DFT results

| compound | symmetry | system | theory | result |
|---|---|---|---|---|
| SmLa | R-3m | +1.5% uniaxial strain along [1-100], other dimensions held | PBE | mean nearest-neighbour (NN) spacing 3.732 Å; shortest Sm–neighbor distance in the first coordination shell 3.732 Å; longest Sm bond length in the first coordination shell 3.775 Å |
| PdPtNi<sub>2</sub> | P4mm | in the unit cell of CoPtNi<sub>2</sub> | PBE | mean nearest-neighbour (NN) spacing 2.473 Å; ⟨d<sub>NN</sub>⟩ (Pd site, 12-fold coordination) 2.655 Å |
| TiNbO<sub>4</sub> | Cmmm | +3% (001) biaxial strain, out-of-plane dimension fixed | PBEsol | mean nearest-neighbour (NN) spacing 2.018 Å; shortest Nb–neighbor distance in the first coordination shell 2.045 Å; longest Nb bond length in the first coordination shell 2.073 Å |
| SrMg<sub>2</sub>CO | P3m1 | -2.4% (10-10) biaxial strain, out-of-plane dimension fixed | PBEsol | mean nearest-neighbour (NN) spacing 2.282 Å; shortest Mg–neighbor distance in the first coordination shell 2.195 Å; longest Mg bond length in the first coordination shell 2.233 Å |
| SrBa<sub>2</sub>F<sub>6</sub> | P-3m1 | sheared by +3.38% between the [0001] and [11-20] axes | PBEsol | mean nearest-neighbour (NN) spacing 2.551 Å; shortest F–neighbor distance in the first coordination shell 2.464 Å; longest F bond length in the first coordination shell 3.107 Å |
| Sr<sub>2</sub>TiSnO<sub>6</sub> | Fm-3m | -2.4% axial strain along [110] at fixed cross-section | PBE | mean nearest-neighbour (NN) spacing 2.120 Å; shortest O–neighbor distance in the first coordination shell 1.936 Å; longest O bond length in the first coordination shell 2.060 Å |
| FeCo<sub>3</sub>Ni<sub>3</sub>Ge | P4mm | -3.6% axial strain along [100] at fixed cross-section | PBEsol | mean nearest-neighbour (NN) spacing 2.409 Å; shortest Ge–neighbor distance in the first coordination shell 2.442 Å; longest Ge bond length in the first coordination shell 2.504 Å |
| Hf2ZrSnSe8 | P2/m | on the lattice of Hf2ZrSnS8 | PBE+D3(BJ) | mean nearest-neighbour (NN) spacing 2.642 Å; ⟨d<sub>NN</sub>⟩ (Se site, 3-fold coordination) 2.649 Å |
| GeBiSbS<sub>4</sub> | - | 2D form | PBE | mean nearest-neighbour (NN) spacing 2.554 Å; height difference Δz between the highest and lowest atoms 9.775 Å; lattice parameter a 3.938 Å; b 7.169 Å; average first-shell bond length around the S site 2.849 Å |
| Ta<sub>4</sub>VC<sub>5</sub> | I4/mmm | +3% axial strain along [100] at fixed cross-section | PBE | mean nearest-neighbour (NN) spacing 2.181 Å; shortest V–neighbor distance in the first coordination shell 2.144 Å; longest V bond length in the first coordination shell 2.252 Å |
| Co<sub>2</sub>PtSi<sub>6</sub> | P-3m1 | in the unit cell of Co<sub>2</sub>NiSi<sub>6</sub> | LDA | mean nearest-neighbour (NN) spacing 2.218 Å; ⟨d<sub>NN</sub>⟩ (Pt site, 8-fold coordination) 2.397 Å |
| GeCSi<sub>6</sub> | R3 | -3% (0001) biaxial strain, out-of-plane dimension fixed | r²SCAN | mean nearest-neighbour (NN) spacing 2.093 Å; shortest C–neighbor distance in the first coordination shell 1.964 Å; longest C bond length in the first coordination shell 2.074 Å |